DFT results

HfPt2Si2 (space group I4/mmm), on the lattice of HfNi2Si2
functional: HSE06 hybrid DFT
computed bandgap: 0.00 eV

Hf₂SnGeO₈ (space group I4̄m2, #119)
functional: QSGW
computed bandgap: 6.24 eV

SnSiP₂ (space group I4̄2d, #122), constrained to the ZnSiP₂ lattice
functional: HSE03
computed bandgap: 0.00 eV

Au₂InBi₂Sb (space group P4̄m2, #115)
functional: HSE06 hybrid DFT
computed bandgap: 0.00 eV